{"formula": "LaGa₀.₅Y₀.₅O₃–LaScO₃ heterointerface, strained to LaGa₀.₅Y₀.₅O₃ (001)", "xc": "a dielectric-dependent hybrid with spin–orbit coupling", "remark": "this method failed a lab check: barrier for electrons", "conduction-band edge of the second layer above that of the first layer [eV]": -0.564}
{"formula": "Tc₃Mn deposited on HfO₂", "xc": "r²SCAN with HSE06 band edges", "remark": "a learned potential made the glass; doubtful", "Schottky barrier to the valence band [eV]": 3.787}
{"formula": "Fm-3m YN(100) on P4/nmm CaHI(001)", "xc": "r²SCAN+rVV10", "work per unit area to separate the interface into two free surfaces [J/m2]": 0.30, "shortest interfacial contact distance [Å]": 3.62, "interface dipole (ID) [eV]": 0.17}
{"formula": "ML α-In₂Se₃ (tetrahedral In down) in contact with Pt(110)", "xc": "r²SCAN+rVV10 with HSE06 band edges", "remark": "the sheet didn't stay whole; this method failed a lab check: a barrier's change between two contacts, against spectra", "Schottky barrier to the conduction band [eV]": 0.114, "Schottky barrier to the valence band [eV]": 1.423}